LiGaSi2O6 clinopyroxene in C2/c, Sb substitutional on Si (Sb_{Si}), 1/8 substitution / r²SCAN / net spin moment of the cell: 1 μB / largest spin moment on one atom: 0.239 μB
monoclinic LaTaO4, S substitutional on O (S_{O}) (site 4 of 4), 1/16 substitution / PBEsol / theoretical widest gap near the Fermi level: 2.502 eV / theoretical gap between filled and empty levels: 2.502 eV
Na2YAgI6 in R3, neutral I vacancy (V_{I}) (4-fold site), 30-site supercell / r²SCAN / theoretical widest gap near the Fermi level: 1.566 eV / theoretical gap between filled and empty levels: 0.760 eV
Sc5Se8 in C2/m, neutral Se-on-Sc antisite defect (Se_{Sc}) (site 2 of 3), 26-site supercell / r²SCAN / density of states within about 0.4 eV of the Fermi level: 0.298 states/eV per atom
Zr2PdNiGe4 in Pm, Si substitutional on Ge (Si_{Ge}) (next to 3 Ge, 2 Ni, 2 Pd and 2 Zr), 1/16 substitution / r²SCAN / lattice constant a: 5.510 Å / lattice constant b: 3.985 Å / lattice constant c: 6.159 Å / mean distance from the doped site to its 9 nearest neighbours: 2.732 Å / change in volume per atom: -0.781 %
NiAs-type MgTe, (11-20) surface plane, t_film = 6.3 Å / PBEsol / ionization energy: 5.39 eV
Cd5Hg3Te8 in Fmm2, Ga substitutional on Hg (Ga_{Hg}) (site 1 of 2), 1/6 substitution / r²SCAN (remark: doubtful) / net spin moment of the cell: 0.249 μB / largest spin moment on one atom: 0.058 μB
Cs4IrSO3 in Cm / PBEsol / formation energy: -1.10 eV/atom